r2SCAN+rVV10 run on cubic RuAl(111) deposited on trigonal HfS₂(0001) (remark: this method failed a lab check: work of separation) finished: work of separation = 1.80 J/m²
r2SCAN+rVV10 run on Fddd RuAl2(001) on R-3m BaGeF6(11-20) finished: work of separation = 0.410 J/m², shortest distance across = 2.39 Å, interface dipole = 0.467 eV
r2SCAN+rVV10 run on face-centered cubic Al(100) deposited on TiSi₂(010) (Cmcm) finished: work of separation = 2.79 J/m², shortest distance across = 2.65 Å, contact potential = 0.569 eV
r2SCAN+rVV10 run on hexagonal LaCu₂(0001) deposited on tetragonal Hf₃Te₂(001) finished: work of separation = 1.39 J/m², shortest distance across = 3.26 Å, contact potential = -1.36 eV
r2SCAN+rVV10 run on orthorhombic SrZnO₂(101) deposited on hexagonal InGaO₃(101̄2), fit 3 finished: work of separation = 1.50 J/m², shortest distance across = 2.06 Å, interface dipole = -2.37 eV
r2SCAN+rVV10 run on orthorhombic RuP₂(010) deposited on rhombohedral AlF₃(011̄2), fit 2 finished: work of separation = 0.846 J/m², shortest distance across = 2.21 Å, interface dipole = -1.43 eV
r2SCAN+rVV10 run on face-centered cubic Pt(100) deposited on pyroxene-type BiGaO₃(100), fit 3 (remark: this method failed a lab check: work of separation) finished: work of separation = 1.65 J/m²
r2SCAN+rVV10 run on hexagonal CaAgP(101̄0) deposited on cubic CuI(111)A finished: work of separation = 1.37 J/m², shortest distance across = 2.29 Å, interface dipole = -1.79 eV
r2SCAN+rVV10 run on B1 LiH(100) deposited on TiO₂(100) (P4₂/mnm), fit 3 finished: work of separation = 0.906 J/m², shortest distance across = 1.79 Å, interface dipole = -1.46 eV
r2SCAN+rVV10 run on Fm-3m Ag(100) on P42/mnm RuO2(100), fit 3 finished: work of separation = 1.19 J/m², shortest distance across = 2.17 Å, contact potential = -1.43 eV
r2SCAN+rVV10 run on cubic CoSi₂(110) deposited on cubic ScS(100) finished: work of separation = 1.79 J/m², shortest distance across = 2.61 Å, contact potential = 2.12 eV
r2SCAN+rVV10 run on Pm-3m SrTiO3(110) on Fm-3m Mg2Sn(110) finished: work of separation = 1.51 J/m², shortest distance across = 1.94 Å, interface dipole = -0.198 eV